* Cs4Sr4P2BiAs (I4mm, #107): r²SCAN enthalpy of formation -0.9 eV atom⁻¹
* SnScTe (P4/nmm, #129), P = 1 GPa: PET-OMat-S (machine-learned potential) V/N 25 Å^3/atom
* SnMgPb2Te4 (R3m, #160), ε_biax = +2% in the (11-20) plane, all other strains zero: r²SCAN frequency of the lowest Γ-point optical mode (negative values denote imaginary frequencies) 27.49 cm⁻¹
* Ir2Zr2La (I4/mmm, #139): MS2 enthalpy of formation -0.7 eV atom⁻¹